fcc zirconium, (001) slab, d_slab = 6.8 Å; PBE; surface energy 1.42 J/m² [measured: Zr (α (hcp), P63/mmc): mean surface energy 1.9 J/m²]
ZrO2 (P42/nmc), (100) surface, 9.0 Å film; r2SCAN+rVV10 (remark: doubtful: it includes the strain energy of another functional's geometry); surface energy 1.86 J/m² [measured: ZrO2 (tetragonal, P42/nmc): mean surface energy 0.9 J/m² (powder, nanostructure, surface enthalpy, nanocrystalline, area from XRD crystallite size, oxide melt solution calorimetry)]
rock-salt tin selenide, (110) slab, d_slab = 18.9 Å; PBE (remark: doubtful: it includes the strain energy of another functional's geometry); surface energy 0.30 J/m²
AlInO3 (C2/m), (100) slab, d_slab = 19.2 Å; PBE; surface energy 0.39 J/m²
WTa (Cmmm), (010) slab, d_slab = 6.9 Å; PBE; surface energy 2.86 J/m²
β-thorium tetrachloride, (110) slab, d_slab = 17.9 Å; r2SCAN+D3(BJ)-ATM; surface energy 0.39 J/m²
CuSe (F-43m), (110) surface, 5.7 Å film; PET-MAD-S 1.6 (machine-learned potential); surface energy 0.53 J/m²
aluminum nitride (AlN), (10-10) slab, d_slab = 21.4 Å; LDA; surface energy 2.49 J/m²
CuPt-ordered Ga2PAs, (11-20) slab, d_slab = 5.8 Å; LDA; surface energy 0.93 J/m²
NiCo2Si6 (I4/mmm), (100) slab, d_slab = 7.6 Å; SevenNet-l3i5 (machine-learned potential); surface energy 1.49 J/m²
wurtzite CdTe (P63mc), (11-20) surface, 4.7 Å film; PBE; surface energy 0.15 J/m²
WC-type niobium nitride, (11-20) slab, d_slab = 14.8 Å; LDA (VWN) (remark: doubtful: it includes the strain energy of another functional's geometry); surface energy 3.33 J/m²
Pd2PbAs2 (P4/nmm), (100) slab, d_slab = 8.8 Å; PBE; surface energy 0.51 J/m²
cesium hexafluorobromate (CsBrF6) (R-3), (11-20) slab, d_slab = 8.0 Å; PBEsol; surface energy 0.06 J/m²
rock-salt InP (Fm-3m), (001) surface, 8.2 Å film; PET-OMat-S (machine-learned potential); surface energy 0.34 J/m² [measured: InP (F-43m): surface energy 0.86 J/m² (single crystal, (110) face, indentation bend fracture)]
MnMo (Cmmm), (100) slab, d_slab = 9.3 Å; PBE; surface energy 2.43 J/m²
bronze-phase titanium dioxide, (001) slab, d_slab = 12.5 Å; PBE (remark: doubtful: it includes the strain energy of another functional's geometry); surface energy 0.33 J/m² [measured: TiO2 (rutile, P42/mnm): mean surface energy 2.2 J/m² (anhydrous surface)]
BiCuSeO (P4/nmm), (100) surface, 7.9 Å film; PBEsol (remark: doubtful: it includes the strain energy of another functional's geometry); surface energy 0.48 J/m²
ZrGeO4 (I41/a), (001) surface, 8.0 Å film; optB88-vdW (remark: doubtful: it includes the strain energy of another functional's geometry); surface energy 1.30 J/m²
NiRu5 (Pmn21), (100) slab, d_slab = 4.1 Å; PBE; surface energy 2.92 J/m²
AlScMgO4 (R3m), (11-20) slab, d_slab = 6.5 Å; r2SCAN; surface energy 1.39 J/m²
gold (Au), (111) slab, d_slab = 11.8 Å; PBE (remark: doubtful: it includes the strain energy of another functional's geometry); surface energy 0.64 J/m² [measured: Au (Fm-3m): mean surface energy 1.41 J/m² (at melting point, in vacuum, zero creep)]
LiBC5 (Amm2), (010) slab, d_slab = 15.3 Å; RPBE (remark: doubtful: it includes the strain energy of another functional's geometry); surface energy 2.99 J/m²
AuCa3 (Pnma), (010) slab, d_slab = 9.7 Å; LDA (remark: doubtful: it includes the strain energy of another functional's geometry); surface energy 0.58 J/m²